Computed values

| compound | functional | remark | upper limit of log10 k∞ (k∞ in s⁻¹) at 200 °C | upper limit of log10 k∞ (k∞ in s⁻¹) at 300 °C | upper limit of log10 k∞ (k∞ in s⁻¹) at 400 °C |
|---|---|---|---|---|---|
| gas-phase reaction SiI(OMe)3 → SiI(OMe)2 + OMe | a collision-limit estimate on CCSD(T)//PBE0-D3(BJ) | not checked against measurements | -35.9 | -26.2 | -19.4 |